First-principles data

formula	symmetry	case	functional	remark	result
Ti$_4$AuInC$_2$	P-6m2	-	PET-OMat-S (machine-learned potential)	-	lowest zone-centre optic mode frequency (negative when imaginary) 59.19 cm-1
AgZn$_2$AlSe$_4$	I-42m	(100)-oriented surface, film thickness 8.6 Å	r²SCAN+SOC	doubtful: it includes the strain energy of another functional's geometry	γ$_{surf}$ 0.65 J/m²
Mg2Ga2S5	P-3m1	sheet, 2 layers	HSE06+D3	-	mean nearest-neighbour distance 2.337 Å; z$_{max}$ − z$_{min}$ of the atomic positions 27.32 Å; average layer-to-layer distance 15.31 Å
ordered Si$_{0.5}$Sn$_{0.5}$	C2	(100)-oriented surface, 8.5 Å film with H-terminated surfaces	vdW-DF3-opt1	-	valence band maximum below the vacuum level 5.09 eV
RuAgCuO4	Imma	-	r²SCAN+D3(BJ)-ATM	-	DOS within ~0.4 eV of E$_F$ 0.235 states/eV per atom; degree of spin polarisation around E$_F$ -10.84 %; largest on-site spin moment 1.599 Bohr magnetons
TiPt$_2$	-	(010)-oriented slab, t ≈ 8 Å, outermost Pt atoms replaced with Ni	PBEsol+DMFT	-	maximum long-time d-shell magnetic moment in the paramagnetic phase 0.435 Bohr magnetons; maximum short-time (τ = 0) d-shell moment 1.651 Bohr magnetons; quasiparticle mass renormalization 1.458
MgRuGa	-	(100)-oriented slab, roughly 10 angstroms thick, using the ordered phase's crystallographic axes, outermost gallium atoms replaced by aluminum	DFT-r2SCAN	-	E$_{vac}$ − E$_F$ 4.26 eV
NiCuS$_4$	-	chlorine at the sulfur position (site 2 of 2) in a sheet, sublattice concentration 1/24	AM05	-	DOS within ~0.4 eV of E$_F$ 0.466 states/eV per atom